Relaxed structures from a DFT study of the gas-phase silylation MoBr4 + SiHCl3 → Mo(SiCl3)Br3 + HBr

They can include metastable forms and fragments. Learned potentials proposed many of the starting structures.

The reactants' complex (4 Br, 3 Cl, 1 H, 1 Mo and 1 Si atoms, triplet), relaxed in ωB97X-D3(BJ):
10
pbc="F F F"
Mo 1.013 -0.951 1.12
Br 2.616 -2.315 0.022
Br 1.576 -1.533 3.357
Br -1.255 -1.676 1.189
Br 1.427 1.388 1.312
Cl 0.406 -0.317 -1.47
Si -1.131 1.059 -1.271
H -1.452 1.243 0.141
Cl -2.709 0.324 -2.29
Cl -0.492 2.779 -2.11
